First-principles data

quartz (SiO$_{2}$) [P3$_{2}$21, trigonal], sulfur–copper defect pair (S$_\text{O}$–Cu$_\text{i}$), charge +1, atom: Si with 3 O at 1.59 to 1.64 Å and 1 S at 2.13 Å, 2.1 Å from the defect
functional: DFT-r2SCAN
net Bader charge on Si in the ground state: 3.15 e
defect-induced change in the Bader charge on silicon: -0.11 e

beta-Si$_{3}$N$_{4}$, phosphorus–hydrogen defect pair (P$_\text{Si}$–H$_\text{i}$), charge -2, atom: Si with 4 N at 1.74 to 1.81 Å and 1 P at 2.23 Å, 2.2 Å from the defect
functional: DFT-r2SCAN
net Bader charge on Si in the ground state: 3.03 e
defect-induced change in the Bader charge on silicon: -0.05 e

bare Co(0001), Si atom (in C6H15NSi; bonded to H and N, and to 3 Co of the surface) of reacted SiH3(NiPr2) (split into C6H15NSi (on Co) and 2 × H (on Co)), coverage 1.19 per nm²
functional: r2SCAN on r2SCAN+rVV10 geometries
remark: other products may be lower
net Bader charge of the silicon atom in the ground state: 1.59 e
Bader charge of Si with the core hole (hole charge included): 0.77 e
adsorbate Bader electron gain in the core-hole state (overstates charge transfer): 1.34

Si2N2O [Cmc21], B on Si's site next to F on O's site, charge 0, atom: Si with 1 F at 1.61 Å and 3 N at 1.70 to 1.71 Å, 1.6 Å from the defect
functional: DFT-r2SCAN
net Bader charge on Si in the ground state: 3.13 e
defect-induced change in the Bader charge on silicon: 0.00 e

clean NiSi(010) (Pnma setting, b the shortest axis), surface Si atom (bonded to 4 Ni and Si, and to S of the adsorbate; level with the adsorbate-free surface's top heavy atom) beside reacted MeSH (split into CH3S (on Si) and H (on Si)), θ = 0.89 nm⁻²
functional: r2SCAN on r2SCAN+rVV10 geometries
remark: the thin slab distorts; the surface is metastable, as it has a lower form; other products may be lower
net Bader charge of the silicon atom in the ground state: 0.72 e
Bader charge of Si with the core hole (hole charge included): -0.16 e

(OH + H)/AlN(10-10) (one Al-OH bond per top Al, one N-H bond per top N), Si atom (in C3H9Si; bonded to 3 C, and to O of the surface) of the adsorbed product of the step O-H* + SiMe3(NMe2) → O-SiMe3* + HNMe2, θ = 1.08 nm⁻²
functional: r2SCAN on r2SCAN+rVV10 geometries
remark: the surface is metastable, as it has a lower form; the product may have lower forms
net Bader charge of the silicon atom in the ground state: 2.91 e
Bader charge of Si with the core hole (hole charge included): 2.28 e
adsorbate Bader electron gain in the core-hole state (overstates charge transfer): 0.22

bare Si(100), with buckled dimers (p(2×2)), Si atom (bonded to 3 Cl and Si) of intact adsorbed Si2Cl6, coverage 0.85 per nm²
functional: r2SCAN on r2SCAN+rVV10 geometries
remark: at best metastable, as a reacted form is lower
net Bader charge of the silicon atom in the ground state: 1.64 e

amorphous InGaZnO$_{4}$ surface with OH at an areal density of 6.9 nm⁻², Si atom (in SiH2; bonded to 2 H, and to 2 O of the surface) of the adsorbed product of the step O-H* + O-SiH3* → (O)2SiH2* + H2 (earlier: SiH3(NiPr2) binds at O-H and loses NiPr2 as HNiPr2), θ = 0.86 nm⁻²
functional: r2SCAN on r2SCAN+rVV10 geometries
remark: one small patch, and a learned potential made the glass; the surface is metastable, as it has a lower form; the product may have lower forms
net Bader charge of the silicon atom in the ground state: 2.95 e
Bader charge of Si with the core hole (hole charge included): 2.61 e
adsorbate Bader electron gain in the core-hole state (overstates charge transfer): 0.46